TlHgUCl6 (space group P-31c, trigonal) was studied in r2SCAN+rVV10, where its field gradient Vzz (Tl) equals 4.74 ×10²¹ V/m², its field gradient's asymmetry (Tl) equals 0.00, its field gradient Vzz (Cl) equals 4.19 ×10²¹ V/m², its field gradient's asymmetry (Cl) equals 0.67, its quadrupole coupling size (Cl) equals 8.28 MHz and its highest NQR line (Cl) equals 4.44 MHz.
Within r2SCAN, Y5SiSe4 (space group I4/m, tetragonal) is found to have an interband ε2 (3 eV) of 5.7 and an interband ε2 (5 eV) of 6.7.
Within r2SCAN, Pu2O2Cl (space group P-3m1, trigonal) is found to have a net magnetic moment of 0.00 μB/atom.
Sc2RhSi3 (space group Cm, monoclinic) was studied in r2SCAN, where its plasma frequency equals 3.55 eV, its rms Fermi velocity equals 3.66 ×10⁵ m/s, its resistivity times mean free path equals 15.7 ×10⁻¹⁶ Ω m², its lowest plasma frequency equals 3.12 eV, its highest plasma frequency equals 3.96 eV and its resistivity times mean free path along best axis equals 12.5 ×10⁻¹⁶ Ω m².
Within r2SCAN, V4Ru4Pt5 (space group I4/m, tetragonal) is found to have a volume of 14.1 Å³/atom.
Within r2SCAN, Y2CuSn6 (space group Cmmm, orthorhombic) is found to have a field gradient Vzz (Y) of 0.88 ×10²¹ V/m², a field gradient's asymmetry (Y) of 0.53, a field gradient Vzz (Cu) of 0.47 ×10²¹ V/m², a field gradient's asymmetry (Cu) of 0.75, a quadrupole coupling size (Cu) of 2.49 MHz and a highest NQR line (Cu) of 1.35 MHz.
Within r2SCAN, WFe2P12 (space group Pbcn) is found to have a mean Bader charge (W) of 1.09 e, a mean Bader charge (Fe) of 0.33 e and a mean Bader charge (P) of -0.15 e.
Within r2SCAN, Y5PtAg4 (space group P4/mmm, tetragonal) is found to have a calculated band gap of 0.00 eV.
Sc4Ni2Ru (space group R-3m) was studied in r2SCAN, where its electrons per atom (filled shells, Sc 3d) equals 1.9, its band centre from the Fermi level (filled shells, Sc 3d) equals -1.80 eV, its electrons per atom (filled shells, Ni 3d) equals 8.9, its band centre from the Fermi level (filled shells, Ni 3d) equals -2.10 eV, its electrons per atom (filled shells, Ru 4d) equals 7.6 and its band centre from the Fermi level (filled shells, Ru 4d) equals -2.11 eV.
Within r2SCAN, Sc2Zn3In3 (space group Pm) is found to have a formation energy of -0.31 eV/atom.
Within r2SCAN, BaSr2Ca9 (space group P4/mmm, tetragonal) is found to have a magnetisation of 0.034 T and a spin polarisation at Fermi level of -13 %.
Ag2PbCuF8 (space group P-1, triclinic) was studied in r2SCAN, where its nearest neighbours (Cu–F) equals 1.89 Å, its nearest neighbours (Ag–F) equals 2.11 Å and its nearest neighbours (Pb–F) equals 2.39 Å.
Within r2SCAN, Sc2Zr2Zn (space group I4/mmm, tetragonal) is found to have an electrons outside the atoms per formula unit of 0.03.
Within r2SCAN+rVV10, Rb3K4AgBr8 (space group C2/m, monoclinic) is found to have an energy above hull of 44 meV/atom, a cohesive energy of 3.07 eV/atom and a density of 3.42 g/cm³.
Zr6NiAu2 (space group P-62m) was studied in r2SCAN, where its width of hyperbolic range equals 0.00 eV and its mean interband ε2 from 800 to 2500 nm equals 48.
Within r2SCAN, CsLuCr2O8 (space group P-3m1, trigonal) is found to have a field gradient Vzz (Cs) of -3.07 ×10²¹ V/m², a field gradient's asymmetry (Cs) of 0.00, a quadrupole coupling size (Cs) of 0.255 MHz, a highest NQR line (Cs) of 0.055 MHz, a field gradient Vzz (Lu) of -6.50 ×10²¹ V/m² and a field gradient's asymmetry (Lu) of 0.00.
Na2SmYTe4 (space group P2/m, monoclinic) was studied in r2SCAN+rVV10, where its nearest neighbours (Y–Te) equals 3.09 Å, its nearest neighbours (Sm–Te) equals 3.13 Å and its nearest neighbours (Na–Te) equals 3.20 Å.
TiMnNi2Ir2Al2 (space group P-4m2) was studied in r2SCAN, where its field gradient Vzz (Ti) equals 0.04 ×10²¹ V/m², its field gradient Vzz (Mn) equals -0.25 ×10²¹ V/m², its field gradient's asymmetry (Mn) equals 0.00, its quadrupole coupling size (Mn) equals 2.00 MHz, its highest NQR line (Mn) equals 0.601 MHz and its field gradient Vzz (Ni) equals -3.07 ×10²¹ V/m².
Within r2SCAN, CaPdPtGa2 (space group I-4m2, tetragonal) is found to have a mean Bader basin volume (Ca) of 13.9 Å³, a mean Bader basin volume (Pd) of 20.4 Å³, a mean Bader basin volume (Pt) of 24.3 Å³ and a mean Bader basin volume (Ga) of 17.2 Å³.
VFeNiGa (space group F-43m, cubic) was studied in r2SCAN, where its plasma frequency equals 3.23 eV, its rms Fermi velocity equals 2.75 ×10⁵ m/s and its resistivity times mean free path equals 13.4 ×10⁻¹⁶ Ω m².
Within r2SCAN+rVV10, NpH2Br (space group R-3m, rhombohedral) is found to have a formation energy of -1.06 eV/atom.
Sc2CrB6 (space group Pbam, orthorhombic) was studied in r2SCAN, where its plasma frequency equals 1.80 eV, its rms Fermi velocity equals 2.47 ×10⁵ m/s, its resistivity times mean free path equals 40.5 ×10⁻¹⁶ Ω m², its lowest plasma frequency equals 0.98 eV, its highest plasma frequency equals 2.72 eV and its resistivity times mean free path along best axis equals 18.6 ×10⁻¹⁶ Ω m².
SrAuZn2Si (space group I4mm, tetragonal) was studied in r2SCAN, where its interband ε2 (3 eV) equals 15 and its interband ε2 (5 eV) equals 6.3.
Ba2La2CoTe2O12 (space group R-3) was studied in r2SCAN+U, where its mean Bader charge (Ba) equals 1.63 e, its mean Bader charge (La) equals 2.20 e, its mean Bader charge (Co) equals 1.44 e, its mean Bader charge (Te) equals 3.39 e and its mean Bader charge (O) equals -1.32 e.
EuMo(PO4)2 (space group P-1, triclinic) was studied in HSE06, where its calculated band gap equals 0.00 eV.
CsRbTl2Te2 (space group P-3m1, trigonal) was studied in r2SCAN+SOC, where its r2SCAN gap with the coupling equals 1.25 eV.
InNbTeO5(TeO3) (space group Pca21) was studied in r2SCAN, where its mean Bader basin volume (In) equals 11.7 Å³, its mean Bader basin volume (Nb) equals 9.2 Å³, its mean Bader basin volume (Te) equals 16.5 Å³ and its mean Bader basin volume (O) equals 13.4 Å³.
Zr2NbSe4 (space group C2/m, monoclinic) was studied in r2SCAN, where its electrons per atom (filled shells, Zr 4d) equals 3.0, its band centre from the Fermi level (filled shells, Zr 4d) equals -3.19 eV, its electrons per atom (filled shells, Nb 4d) equals 4.2, its band centre from the Fermi level (filled shells, Nb 4d) equals -2.54 eV, its electrons per atom (filled shells, Se 4p) equals 4.5 and its band centre from the Fermi level (filled shells, Se 4p) equals -4.26 eV.
SrZnPF (space group P4/nmm, tetragonal) was studied in r2SCAN+SOC, where its valence spin splitting equals 0.00 meV, its valence spin splitting coefficient α equals 0.00 eV Å, its conduction spin splitting equals 0.00 meV and its conduction spin splitting coefficient α equals 0.00 eV Å.
FrInSn (space group P4/nmm, tetragonal) was studied in HSE06, where its calculated band gap equals 0.00 eV.
LuNpO4 (space group P4/mmm) was studied in r2SCAN, where its effective density of valence states at 300 K equals 2.9e+20 per cm³, its distance to the next valence band of its spin equals 0.00 eV and its distance to the valence top of the other spin equals 0.62 eV.
Within HSE06, CdGa2SiO6 (space group C2/c, monoclinic) is found to have a calculated band gap of 4.01 eV.